DFT results

With HSE06 on r2SCAN+rVV10 geometries, we obtain for (Ca, Sn)-codoped w-AlN with Ca on 12.5% and Sn on 12.5% of cation sites (no applied stress, one SQS realization with cell contents Al36Ca6Sn6N48) (remark: this method missed its lab check) a calculated band gap Eg (counting any defect levels) of 2.32 eV.
With HSE06 on r2SCAN+rVV10 geometries, we obtain for Y-doped wurtzite AlN with Y on 33.3% of cation sites (film orientation (0001), -3% biaxial strain, single quasi-random Al32Y16N48 supercell, lowest unconstrained path located for switching 48 formula units) a calculated band gap Eg (at the transition state) of 3.79 eV.
With HSE06 on r2SCAN+rVV10 geometries, we obtain for Li+Ta co-substituted GaN in the zinc blende structure (cation site fractions: Li 12.5%, Ta 12.5%) (no applied stress, one SQS realization with cell contents Ga36Li6Ta6N48) (remark: this method missed its lab check) a calculated band gap Eg (counting any defect levels) of 2.08 eV.
Calculations on zinc blende ZnO with Li on 8.33% of the cation sites and Y on 8.33% of the cation sites (stress-free, one quasi-random Zn40Li4Y4O48 cell) with DFT-LDA (remark: the same calculation in HSE06 missed its lab check) yield a calculated band gap Eg (counting any defect levels) of 1.05 eV.
Calculations on the polar Pca2₁ phase of HfO2 with 12.5 cat.% Y and compensating vacancies on 3.12% of O sites (+2% biaxially strained (111) film, disorder represented by a single Hf28Y4O62 SQS, concerted polarization flip along the tetragonal pathway) with HSE06 on r2SCAN+rVV10 geometries yield a calculated band gap Eg (at the transition state) of 5.52 eV.
With HSE06 on r2SCAN+rVV10 geometries, we obtain for orthorhombic antipolar Hf0.5Zr0.5O2 (space group No. 61, Pbca) containing magnesium on 3.12% and tantalum on 6.25% of its cation sites (no applied stress, one SQS realization with cell contents Zr15Hf14Ta2MgO64) (remark: not checked against measurements) a calculated band gap Eg (counting any defect levels) of 5.28 eV.
With HSE06 on r2SCAN+rVV10 geometries, we obtain for Li+Ta co-substituted GaN in the zinc blende structure (cation site fractions: Li 16.7%, Ta 16.7%) (no applied stress, one SQS realization with cell contents Ga32Li8Ta8N48) (remark: this method missed its lab check) a calculated band gap Eg (counting any defect levels) of 1.94 eV.
Calculations on polar orthorhombic (Pca21) ZrO2 (film orientation (011), biaxial strain -1%, switching mode uniform, path via Pbcm with O through the cation planes) with HSE06 on r2SCAN+rVV10 geometries yield a calculated band gap Eg (at the transition state) of 5.62 eV.
Calculations on the antipolar Pbca phase of Hf0.5Zr0.5O2 with 12.5% cation-site Y and 6.25% anion-site F substitution (no applied stress, one SQS realization with cell contents Hf14Zr14Y4O60F4) with r2SCAN+rVV10 (remark: not checked against measurements) yield a calculated band gap Eg (counting any defect levels) of 4.53 eV.
Calculations on the P21/c monoclinic phase of HfO2 with Pr dopants at 12.5% of cation sites and charge-neutralizing O vacancies at 3.12% of sites (no applied stress, one SQS realization with cell contents Hf28Pr4O62) with HSE06 on r2SCAN+rVV10 geometries (remark: not checked against measurements; 4f levels left out) yield a calculated band gap Eg (counting any defect levels) of 5.31 eV.
With HSE06 on r2SCAN+rVV10 geometries, we obtain for Zn,O-codoped wurtzite Al0.67Sc0.33N with 4.17% of the cation sites occupied by Zn and 4.17% of the anion sites by O (no applied stress, one SQS realization with cell contents Al30Sc16Zn2N46O2) (remark: this method missed its lab check) a calculated band gap Eg (counting any defect levels) of 4.27 eV.
Calculations on bilayer AlTe (GaSe type), antiparallel, AbbA BaaB (stacking order: bottom → top, anions: uppercase) with HSE06 on r2SCAN+rVV10 geometries (remark: not checked against measurements) yield a calculated band gap Eg of 1.99 eV.
With DD-PBE0 on r2SCAN+rVV10 geometries, we obtain for TiO2:In,Li (rutile, 1 In_Ti + 1 Li_i in 16 f.u.) (stress-free P1 structure, lowest-energy arrangement identified) (remark: not checked against measurements; the rutile cell can't hold a distortion that may lower it) a calculated band gap Eg of 3.25 eV.
With HSE06 on r2SCAN+rVV10 geometries, we obtain for Pbca Hf0.5Zr0.5O2 with 6.25% La cation-site substitution, 1.56% compensating O-site vacancies and 3.12% uncompensated O-site vacancies (no applied stress, one SQS realization with cell contents Hf15Zr15La2O61) (remark: not checked against measurements) a calculated band gap Eg (counting any defect levels) of 1.18 eV.
Calculations on polar orthorhombic (Pca21) Hf0.5Zr0.5O2 with Sr on 3.12% of the cation sites and Ta on 6.25% of the cation sites (stress-free, one quasi-random Zr15Hf14Ta2SrO64 cell, uniform polarization reversal through the tetragonal structure) with HSE06 on r2SCAN+rVV10 geometries yield a calculated band gap Eg (at the transition state) of 5.52 eV.
Calculations on (Sr, Ge)-codoped w-AlN with Sr on 25% and Ge on 25% of cation sites (no applied stress, one SQS realization with cell contents Al24Sr12Ge12N48) with HSE (remark: this method missed its lab check) yield a calculated band gap Eg (counting any defect levels) of 2.04 eV.
Calculations on wurtzite AlN doped with O (6.25% of anion sites), charge-compensated by cation vacancies (2.08% of cation sites) ((0001) film at 0% biaxial strain, Al47N45O3 cell, lowest unconstrained path found for polarization reversal in 48 formula units) with HSE06 on r2SCAN+rVV10 geometries yield a calculated band gap Eg (at the transition state) of 4.82 eV.
Calculations on terbium-doped tetragonal ZrO2 (space group P42/nmc) with Tb on 12.5% of its cation sites and compensating vacancies on 3.12% of its O sites (no applied stress, one SQS realization with cell contents Zr28Tb4O62) with DFT-LDA (remark: not checked against measurements; 4f levels left out) yield a calculated band gap Eg (counting any defect levels) of 3.89 eV.
With HSE06 on r2SCAN+rVV10 geometries, we obtain for rock salt AlN with Ti on 2.08% of the cation sites and C on 2.08% of the anion sites (stress-free, one quasi-random Al47TiCN47 cell) (remark: this method missed its lab check) a calculated band gap Eg (counting any defect levels) of 3.58 eV.
Calculations on (B, Gd)-codoped w-AlN with B on 4.17% and Gd on 4.17% of cation sites (zero stress, one Al44B2Gd2N48 SQS supercell, coherent switching path through the planar layered-hexagonal structure) with HSE06 on r2SCAN+rVV10 geometries (remark: 4f levels left out) yield a calculated band gap Eg (at the transition state) of 3.98 eV.
Calculations on a bilayer of H-WSeTe (Se-W-Te from the bottom) on H-WSeTe (Te-W-Se from the bottom) in AbA BaB stacking (stacking order: bottom → top, anions: uppercase) with DFT-LDA (remark: not checked against measurements) yield a calculated band gap Eg of 0.73 eV.
With rev-vdW-DF2 with spin-orbit coupling, we obtain for a bilayer of PtSSe (S-Pt-Se from the bottom) on ZrS2 in AbC AcB stacking (stacking notation starts at the bottom, capitals mark anions, common in-plane lattice imposed on the layers) (remark: not checked against measurements) a calculated band gap Eg of 0.65 eV.
Calculations on m-phase Hf0.75Zr0.25O2 (P21/c) with a silicon content of 3.12% of all cations (no applied stress, one SQS realization with cell contents Hf23Zr8SiO64) with HSE (remark: not checked against measurements) yield a calculated band gap Eg (counting any defect levels) of 5.61 eV.
With HSE06 on r2SCAN+rVV10 geometries, we obtain for wurtzite AlN with Ca on 8.33% of the cation sites and Hf on 8.33% of the cation sites ((0001) film at +1% biaxial strain, one quasi-random Al40Ca4Hf4N48 cell, lowest unconstrained path found for polarization reversal in 48 formula units) a calculated band gap Eg (at the transition state) of 3.87 eV.
With HSE, we obtain for the polar orthorhombic Pca21 phase of Hf0.5Zr0.5O2 with selenium on 1.56% of the anion sites (no applied stress, one SQS realization with cell contents Hf16Zr16O63Se) (remark: not checked against measurements) a calculated band gap Eg (counting any defect levels) of 4.35 eV.
Calculations on AFE Pbca Hf0.5Zr0.5O2 containing substitutional N (3.12% of anion sites) and compensating O vacancies (1.56% of O sites) (on a (001) polar-phase template at -2% epitaxial strain, in its own energetically favored orientation, one Hf16Zr16O61N2 quasirandom configuration) with DFT-LDA (remark: not checked against measurements) yield a calculated band gap Eg (counting any defect levels) of 3.23 eV.
Calculations on Pca2₁ HfO2 with Y on 6.25% and Ta on 6.25% of the cation sites (biaxially strained (-2%) (001) film, single Hf28Y2Ta2O64 SQS, coherent polarization reversal by exchange of the polar and nonpolar spacer layers) with HSE06 on r2SCAN+rVV10 geometries yield a calculated band gap Eg (at the transition state) of 5.48 eV.
With HSE06 on r2SCAN+rVV10 geometries, we obtain for rock salt GaN with Be on 4.17% of the cation sites and Hf on 4.17% of the cation sites (stress-free, one quasi-random Ga44Be2Hf2N48 cell) (remark: this method missed its lab check) a calculated band gap Eg (counting any defect levels) of 2.07 eV.
Calculations on the polar Pca2₁ phase of Hf0.5Zr0.5O2 with 12.5 cat.% Cr and compensating vacancies on 3.12% of O sites (σ = 0, Hf14Zr14Cr4O62 SQS (one configuration), lowest path found for P reversal of 32 f.u., no constraint on the path) with HSE06 on r2SCAN+rVV10 geometries (remark: the saddle is unconfirmed) yield a calculated band gap Eg (at the transition state) of 3.84 eV.
Calculations on La-V co-doped m-ZrO2 (P21/c), 9.38 cat% La and 9.38 cat% V (no applied stress, one SQS realization with cell contents Zr26La3V3O64) with r²SCAN (remark: not checked against measurements) yield a calculated band gap Eg (counting any defect levels) of 2.48 eV.
Calculations on Hf-substituted wurtzite AlN (cation-site fraction 6.25%) with compensating cation vacancies (cation-site fraction 2.08%) (film orientation (0001), +3% biaxial strain, single quasi-random Al44Hf3N48 supercell, lowest unconstrained path located for switching 48 formula units) with HSE06 on r2SCAN+rVV10 geometries yield a calculated band gap Eg (at the transition state) of 3.71 eV.
Calculations on rock salt-type GaN:Zn,Ge (16.7% Zn, 16.7% Ge, relative to all cations) (no applied stress, one SQS realization with cell contents Ga32Zn8Ge8N48) with HSE06 on r2SCAN+rVV10 geometries (remark: this method missed its lab check) yield a calculated band gap Eg (counting any defect levels) of 1.40 eV.